First-principles data

* amorphous In-Ga oxide (In:Ga = 3:1), O atom (of a hydroxyl; neighbours In at 2.14 Å (which has 6 O), In at 2.16 Å (5 O); H at 0.991 Å; 0.99 Å from the defect) at interstitial H (charge -1; as a hydroxyl; nearest metals Ga at 2.4 Å, In at 2.4 Å, In at 2.5 Å, In at 2.7 Å and In at 3.5 Å): r2SCAN (remark: such values missed their lab check; a learned potential made the glass; metals trap two of the electrons, and in HSE06 such forms are almost never as stable as charge +1; includes a lasting rearrangement of the glass; the sign means little, as η is near 1) ¹⁷O quadrupolar coupling constant C_Q -4.61 MHz, ηQ 0.96
* alpha-Al2O3 (R-3c), Mg on Al's site next to interstitial H, net spin 0 μB at charge 0 and 1 μB at charge -1, in a metastable form at charge 0: HISS (remark: one charge is never the lowest (negative U); such values missed their lab check) vertical optical transition energy for electron ionization at q = -1 7.02 eV, classical (Franck-Condon) emission energy for radiative hole capture at charge -1 2.43 eV
* bare tetragonal SrTiO3(001), TiO2-ended, ordered monolayer of the alcohol C12H26O (R-OH → RO* + H*, R = dodecyl, H* on a surface anion), Γ = 4.95 molecules nm⁻², 3/cell: rev-vdW-DF2 (remark: this kind of calculation missed its lab check; such changes were mostly too negative; protons moved, so the layer isn't quite the equation's product) ΔΦ (vacuum level shift, no band bending) -1.17 eV
* oxygen interstitial close to the amorphous Al2O3/amorphous SiO2 interface, 2.7 Å into amorphous Al2O3 from interface 1, bonded to 1 Al + 1 Si at charge 0 and to 3 Al at charge -2, EF at the VBM of amorphous Al2O3, vs O2 molecules: HSE06 (remark: one site in one model; its depth differs with its charge; not checked against measurements) E_f (q = -1) 3.37 eV
* monoclinic ZrO2 (P21/c), S on O's site, on the 4e site with 3 Zr + 1 O neighbours at a mean 2.21 Å: DD-RSH-CAM (remark: an unsure finite-size correction) (+6/+4) transition level above the valence band 1.99 eV
* wurtzite gallium mononitride (P6_3mc), Cd-on-Ga substitution paired with a Mn-on-Ga substitution, charge state +1, S = 1, approximately Cs symmetry: PBEsol on HSE06 geometries N↑ − N↓ summed over all Cd atoms 0.01 electrons, N↑ − N↓ summed over all Ga atoms 0.12 electrons, N↑ − N↓ summed over all Mn atoms 1.76 electrons, N↑ − N↓ summed over all N atoms 0.11 electrons
* (111) face of bare aluminum, ordered monolayer of the thiol C18H38S (R-SH → RS* + ½ H2, R = octadecyl), Γ = 4.15 molecules nm⁻², 2/cell: r²SCAN+rVV10 on rev-vdW-DF2 geometries (remark: not checked against measurements) WF of the uncoated surface 4.15 eV
* α-cristobalite SiO2(101) slab bearing 4.9 single silanols (≡Si-OH) per square nanometer of surface, band of the antisymmetric deformation of CH3 bonded to Si (6 modes per cell) at the reacting site before the step O-SiMe3* + ZnEt2 → O-ZnEt* + SiMe3Et (earlier: SiMe3(NMe2) binds at O-H and loses NMe2 as HNMe2), 1.6 nm² surface cell: PBEsol (remark: not checked against measurements) IR intensity per cell with the field normal to the surface 11 km/mol
* amorphous phase of In-Ga-Zn-O with 1:4:1 cation stoichiometry, O atom (bonded to 1 In and 2 Ga; 3.43 Å from the defect) at an O vacancy (charge +2; the missing O was bonded to 1 In, 2 Ga and 1 Zn; nearest metals Ga at 1.9 Å, Zn at 2.2 Å, In at 2.3 Å, Ga at 2.4 Å and Ga at 3.5 Å): r2SCAN (remark: not checked against measurements; a learned potential made the glass; includes a lasting rearrangement of the glass; without the cell's charged background, about 0.2 eV higher per unit of positive charge; with the core hole its sign may differ) initial-state O 1s core-level binding energy shift relative to the O average in the defect-free film 0.19 eV, initial-state O 1s core-level shift (CLS) from the same atom's binding energy in the pristine structure 0.16 eV
* the gas-phase protolysis TaH3Cp2 + CH3CH2OH → TaH2(CH3CH2O)Cp2 + H2: ωB97X-D3(BJ) Ta-O bond length in the first product (bond formed by the reaction) 2.02 Å, first-product Mayer bond order for the newly created Ta–O bond 0.90, q_Ta (Hirshfeld, product 1) 0.41 e, interatomic distance for the second product's new H-H bond 0.76 Å, Mayer bond order (MBO) of the H–H bond formed in the second product 1.00
* bare rutile SnO2(110), ordered monolayer of the carboxylic acid C12H25NO2 (R-COOH → RCOO* + H*, R = 11-aminoundecyl, H* on a surface anion), 4.66 molecules per nm², 2 per cell: rev-vdW-DF2 (remark: this kind of calculation missed its lab check; sensitive to the slab's thickness; not every molecule is bonded to the surface; protons moved, so the layer isn't quite the equation's product) coating thickness t (highest atom of the surface before coating to highest atom of the monolayer, H ignored) 13.8 Å
* initially bare Mo(110), then modified (added H: 1.2 per nm²), recoil ejection of Mo from the surface, kick along the outward normal to the Mo atom, which has 10 Mo-Mo and 1 Mo-H bonds to the surface and lies 1.11 Å below the highest atom, 0.84 nm² cell at 0 K: PBEsol on r²SCAN geometries (remark: the same calculation in r2SCAN missed its lab check on differences between elements' cohesive energies) unrelaxed binding energy of Mo (cost of removal as a neutral atom, all atoms fixed) 9.02 eV
* β-gallium sesquioxide (C2/m), Ge-on-Ga substitution paired with a Mg-on-Ga substitution, charge +1, spin 1/2, on the Ga site with 4 O at a mean 1.84 Å and the Ga site with 6 O at a mean 2.00 Å, about C1 symmetry, nucleus: Ge with 4 O at 1.73 to 1.77 Å, part of the defect, 3.71 Å from the atom with the most spin: PBEsol on HSE06 geometries (remark: the isotropic part lacks core polarization) isotropic ⁷³Ge hyperfine constant 0.35 MHz, ⁷³Ge dipolar hyperfine constant T (A∥ = a_iso + 2T) -0.05 MHz
* β-Si3N4(0001) with 6.0 NH2/nm² and 6.0 NH/nm², band of the wag of BH2 bonded to B and N (mixed with the twist of BH2 bonded to B and N; the higher in wavenumber of 2 such; one mode per cell) at the reacting site after the step N-H* + B2H6 → N-B2H5* + H2, 1.5 nm² surface cell: r²SCAN+rVV10 (remark: the product may have lower forms) share of the assigned vibration in the band 53 %
* gaseous AsMe(OiPr), name: isopropoxo(methyl)arsenic: ωB97M-V//ωB97X-D3(BJ) (remark: not checked against measurements) adiabatic ionisation energy 7.10 eV
* 4H-carborundum, Cl-on-C substitution paired with an interstitial F atom, 4H polytype, charge -1, spin 1/2, on the hexagonal site of C, about C1 symmetry, nucleus: Si with 3 C at 1.83 to 1.84 Å, 1 Cl at 2.53 Å and 2 Si at 2.64 Å, with the most spin: PBEsol on HSE06 geometries Voronoi atomic spin population ρ 0.223 electrons